DFT results

RhSi (P213), antisite disorder, long-range order parameter 0.75, where 1 is ordered and 0 random | r²SCAN on PBEsol geometries (remark: the lattice partly rebuilt itself on relaxing; not fully relaxed) | rough proportion of the projected density of states (PDOS) at the Fermi energy due to silicon 12 % | rough proportion of the projected density of states (PDOS) at the Fermi energy due to rhodium 88 %
amorphous phase of In-Ga-Zn-O with 3:2:1 cation stoichiometry, O atom (neighbours Zn at 2.06 Å (which has 5 O), In at 2.12 Å (4 O), In at 2.19 Å (5 O), In at 2.26 Å (6 O); 2.67 Å from the defect) at an O vacancy (charge +1; the missing O was bonded to 3 In; nearest metals In at 2.1 Å, In at 2.2 Å, In at 2.3 Å, Ga at 3.0 Å and Ga at 3.4 Å) | r2SCAN (remark: not checked against measurements; a learned potential made the glass; it may ionize in a larger cell; this form is never the stable one in HSE06) | ¹⁷O isotropic hyperfine coupling constant -50.6 MHz | ¹⁷O hyperfine coupling A_xx (smallest-magnitude principal value) -39.3 MHz | oxygen-17 principal hyperfine parameter A of intermediate magnitude -39.5 MHz | principal ¹⁷O HFCC (largest in magnitude) -73.1 MHz